Calculated properties

CaSc<sub>4</sub>Rh<sub>5</sub> (P4/mmm, #123), (100) face, CaSc<sub>4</sub> termination above 5 Rh and, on the other side, 5 Rh termination above CaSc<sub>4</sub> by r2SCAN meta-GGA -> surface energy averaged over both terminations 2.16 J/m², half the trace of the mean surface stress tensor (tensile positive) 0.3 N/m
zinc-blende GaSb (F-43m, #216), (311) face, Ga termination above Sb and, on the other side, Sb termination above Ga by r2SCAN+rVV10 -> surface energy averaged over both terminations 0.77 J/m², half the trace of the mean surface stress tensor (tensile positive) 0.5 N/m
Ag2CdGeTe4 (I-4), (112) surface, ending in Te over Ag2CdGe and, on the other side, ending in 3 Te over Ag2CdGe by r2SCAN+rVV10 -> surface energy averaged over both terminations 0.50 J/m², half the trace of the mean surface stress tensor (tensile positive) -0.1 N/m
ScMnGe (P-62m, #189), (0001) face, Sc<sub>3</sub>Ge termination above Mn<sub>3</sub>Ge<sub>2</sub> and, on the other side, Mn<sub>3</sub>Ge<sub>2</sub> termination above Sc<sub>3</sub>Ge by r2SCAN meta-GGA -> surface energy averaged over both terminations 1.69 J/m², half the trace of the mean surface stress tensor (tensile positive) 1.1 N/m
MnP<sub>2</sub>O<sub>6</sub> (C2/c, #15), (11-1) face, O (out of P<sub>2</sub>O<sub>2</sub>) termination above P (out of PO), O (out of MnO), O, O and 2 O and, on the other side, O termination above Mn (out of MnO), O (out of PO), PO<sub>2</sub>, O, O, P<sub>2</sub>O (out of P<sub>2</sub>O<sub>2</sub>) and O by r2SCAN+U -> surface energy averaged over both terminations 0.62 J/m², E − E<sub>VBM</sub> of occupied surface states 0.22 eV, energy separation of unfilled surface states below the conduction-band bottom 0.36 eV, half the trace of the mean surface stress tensor (tensile positive) 0.7 N/m
Sn<sub>5</sub>Se<sub>7</sub> (C2/m, #12), (100) face, Sn termination above Se, Se, Sn (out of SnSe) and Se and, on the other side, Se (out of SnSe) termination above Sn and Se by r2SCAN+rVV10 -> surface energy averaged over both terminations 0.37 J/m², half the trace of the mean surface stress tensor (tensile positive) 0.8 N/m
C<sub>12</sub>H<sub>8</sub>Cl<sub>2</sub>CoN<sub>4</sub>S<sub>2</sub> (P-1, #2), (100) face, a half-occupied layer of H termination above CH (out of C<sub>2</sub>HS), Cl, a half-occupied layer of C, CS, H, C, N, HN, C, C, Co, C, C, HN, N, C, H, H, CS, Cl, 2 C, Cl, H, C, C<sub>2</sub>HS, 2 C, N, 2 H and CHN and, on the other side, H termination above Cl, a half-occupied layer of C, H, C, CS (out of C<sub>2</sub>HS), 2 C, N, a half-occupied layer of H and CHN by r2SCAN+rVV10 -> surface energy averaged over both terminations 0.18 J/m², half the trace of the mean surface stress tensor (tensile positive) 0.0 N/m
Co2Ga3 (P-3m1), (10-10) surface, ending in Ga over CoGa and, on the other side, ending in CoGa over CoGa by r2SCAN meta-GGA -> surface energy averaged over both terminations 1.45 J/m², half the trace of the mean surface stress tensor (tensile positive) 0.9 N/m
SrAuAl<sub>4</sub>Ge<sub>2</sub> (R-3m, #166), (10-11) face, Al termination above Ge and, on the other side, Sr termination above Al by r2SCAN meta-GGA -> surface energy averaged over both terminations 1.10 J/m², half the trace of the mean surface stress tensor (tensile positive) 0.6 N/m
Sr<sub>4</sub>Ca<sub>3</sub>Sn<sub>3</sub>N<sub>2</sub> (Cmmm, #65), (001) face, Sr<sub>2</sub>Sn<sub>3</sub> termination above Sr<sub>2</sub>Ca<sub>3</sub>N<sub>2</sub> and, on the other side, Sr<sub>2</sub>Ca<sub>3</sub>N<sub>2</sub> termination above Sr<sub>2</sub>Sn<sub>3</sub> by r2SCAN meta-GGA -> surface energy averaged over both terminations 0.82 J/m², half the trace of the mean surface stress tensor (tensile positive) 0.5 N/m
Ca<sub>9</sub>Sn<sub>3</sub>N<sub>2</sub> (P-3m1, #164), (10-10) face, 2 Ca termination above SnN and, on the other side, CaSn termination above 2 Ca by r2SCAN meta-GGA -> surface energy averaged over both terminations 0.78 J/m², half the trace of the mean surface stress tensor (tensile positive) 0.0 N/m
Ca<sub>2</sub>As (I4/mmm, #139), (101) face, Ca termination above Ca and As and, on the other side, Ca termination above As by r2SCAN+rVV10 -> surface energy averaged over both terminations 0.74 J/m², half the trace of the mean surface stress tensor (tensile positive) 0.8 N/m
La<sub>5</sub>Sn<sub>3</sub> (I4/mcm, #140), (110) face, a half-occupied layer of La termination above Sn and, on the other side, a half-occupied layer of La termination above La<sub>2</sub>Sn<sub>2</sub> by r2SCAN meta-GGA -> surface energy averaged over both terminations 0.97 J/m², half the trace of the mean surface stress tensor (tensile positive) 0.9 N/m
ScPt<sub>2</sub>In (Fm-3m, #225), (111) face, In termination above Pt and, on the other side, Pt termination above Sc by r2SCAN meta-GGA -> surface energy averaged over both terminations 1.42 J/m², half the trace of the mean surface stress tensor (tensile positive) 1.7 N/m
SrCa(O<sub>2</sub>)<sub>2</sub> (C2/m, #12), (001) face, O termination above Sr and, on the other side, O termination above Ca by r2SCAN meta-GGA -> surface energy averaged over both terminations 0.61 J/m², E − E<sub>VBM</sub> of occupied surface states 0.31 eV, half the trace of the mean surface stress tensor (tensile positive) 1.8 N/m
γ-MnO<sub>2</sub> (C2/m, #12), (001) face, O termination above O and Mn and, on the other side, O termination above Mn by r2SCAN+U -> surface energy averaged over both terminations 1.09 J/m², E − E<sub>VBM</sub> of occupied surface states 0.20 eV, energy separation of unfilled surface states below the conduction-band bottom 0.30 eV, half the trace of the mean surface stress tensor (tensile positive) 0.6 N/m
Zr<sub>8</sub>ON<sub>2</sub> (C2/m, #12), (110) face, O termination above Zr and, on the other side, Zr termination above Zr and Zr by r2SCAN meta-GGA -> surface energy averaged over both terminations 2.06 J/m², half the trace of the mean surface stress tensor (tensile positive) 2.1 N/m
Ba<sub>3</sub>MgO (Pm-3m, #221), (111) face, O termination above Ba<sub>3</sub>Mg and, on the other side, Ba<sub>3</sub>Mg termination above O by r2SCAN+rVV10 -> surface energy averaged over both terminations 0.60 J/m², half the trace of the mean surface stress tensor (tensile positive) -0.4 N/m
Mg3HgS4 (P-43m), (110) surface, ending in MgHgS2 over Mg2S2 and, on the other side, ending in Mg2S2 over MgHgS2 by r2SCAN meta-GGA -> surface energy averaged over both terminations 0.56 J/m², E − E<sub>VBM</sub> of occupied surface states 0.25 eV, half the trace of the mean surface stress tensor (tensile positive) 0.0 N/m
C15 TbAl<sub>2</sub>, (100) face, Tb termination above 2 Al and, on the other side, 2 Al termination above Tb by r2SCAN meta-GGA -> surface energy averaged over both terminations 1.58 J/m², half the trace of the mean surface stress tensor (tensile positive) 1.4 N/m
Hf2PdSb3 (P-4m2), (101) surface, ending in half a plane of Sb over Sb and Pd and, on the other side, ending in half a plane of Sb over Sb and Hf by r2SCAN meta-GGA -> surface energy averaged over both terminations 1.15 J/m², half the trace of the mean surface stress tensor (tensile positive) 1.4 N/m
ScRu<sub>3</sub>C (Pm-3m, #221), (110) face, ScRuC termination above 2 Ru and, on the other side, 2 Ru termination above ScRuC by r2SCAN meta-GGA -> surface energy averaged over both terminations 2.67 J/m², half the trace of the mean surface stress tensor (tensile positive) 1.8 N/m
La12YSn3 (P4/mmm), (001) surface, ending in LaSn over 2 La, LaSn, 2 La and LaSn and, on the other side, ending in 2 La over LaY by r2SCAN meta-GGA -> surface energy averaged over both terminations 0.73 J/m², half the trace of the mean surface stress tensor (tensile positive) 1.3 N/m
Tl<sub>2</sub>Te<sub>3</sub> (C2/c, #15), (001) face, a half-occupied layer of Te termination above Te and Tl by r2SCAN+rVV10 -> surface energy averaged over both terminations 0.33 J/m², half the trace of the mean surface stress tensor (tensile positive) 0.3 N/m